First-principles data

compound  symmetry  case  method  result
Cs3K3Bi2  P3m1, #156  -  PET-OMAD-S (machine-learned potential)  bulk modulus 10 GPa
Hf3Nb3Pt2  Pmm2, #25  -  HSE06  mean density of states in a window of roughly ±0.2 eV centred on E_F 0.398 states/eV per atom
KTmS2  R-3m  -  PBEsol  magnetic moment 0.5 μ_B/atom
Zr5Ni2Au  P-4m2, #115  -  PBEsol  average volume per atom 18 Å³/atom
Ru2Si  Fm-3m  -  MACE-MPA-0 (machine-learned potential)  second-order elastic constant C11 278.7 GPa; second-order elastic constant C12 142.6 GPa; second-order elastic constant C44 -2.97 GPa
Ti2AlC MAX phase  P63/mmc, #194  -2% uniaxial strain parallel to [1-100]  MS-PBEl  mean density of states in a window of roughly ±0.2 eV centred on E_F 0.350 states/eV per atom; energy relative to the unstrained structure 5.333 meV per atom; uniaxial stress σ (positive in tension) -6.041 GPa
GdPd2P2  I4/mmm  -  r2SCAN  magnetic moment 1.4 μ_B/atom
O1-nickel dioxide  -  -1.5% uniaxial strain parallel to [0001]  r2SCAN+D3(BJ)  electron effective mass 0.82 m₀